P→Ni substitution (P in place of Ni) at the Σ3 (111)[1-10] symmetric tilt GB in CsCl-structure NiAl (solute on the Ni site 1.2 Å away from the interface plane, boundary area of 0.57 nm² per solute atom) was studied in r²SCAN (remark: not checked against measurements), where its segregation energy E_seg (zero: solute substituting in bulk NiAl, negative: bound) equals -1.48 eV.